DFT results

ωB97X-D3(BJ) gives the gas-phase reaction CH3C(O)OH + Si(OH)3(Si(OH)3) → SiH(OH)3 + Si(OH)3(OC(O)(CH3)) (second reactant: a molecular model of an oxygen vacancy, which is an Si-Si bond; surface modeled: silica) a reaction entropy at 298 K and 1 bar of 6.7 J/(mol K) and a zero-point contribution to the reaction enthalpy of -5.0 kJ/mol.
optB88-vdW//rev-vdW-DF2 predicts that EtCp adsorbed on Ir(111) (remark: the same calculation in rev-vdW-DF2 missed its lab check) has a formation energy (against CH4(g) and H2(g)) of 4.76 eV.
HSE06 on r2SCAN geometries gives an In atom (bonded to 4 O; to 5 O without the defect; 2.32 Å from the defect) at an O vacancy (charge 0; the missing O was bonded to 1 In, 1 Ga and 1 Zn; nearest metals Ga at 1.6 Å, Zn at 1.7 Å, In at 2.3 Å, In at 3.0 Å and Zn at 3.1 Å) in amorphous phase of In-Ga-Zn-O with 4:2:3 cation stoichiometry (remark: such values missed their lab check, which had only other elements; a learned potential made the glass) a quadrupole coupling C_Q of ¹¹⁵In of 226 MHz.
harmonic transition-state theory on r2SCAN+rVV10//rev-vdW-DF2 predicts that the surface step RuF* + H* → Ru* + HF* on the Ru(0001) surface (remark: the same calculation in rev-vdW-DF2 missed its lab check on barriers; the saddle is only one stage's, and another may be higher; DFT didn't follow the whole path) has a log10 of the forward rate constant in s⁻¹ (200 °C, per site at unit coverages) of -3.9, a log10 of the forward rate constant in s⁻¹ (300 °C, per site at unit coverages) of -0.8, a log10 of the forward rate constant in s⁻¹ (400 °C, per site at unit coverages) of 1.4 and a log10 of the backward rate constant in s⁻¹ (300 °C, per site at unit coverages) of 12.5.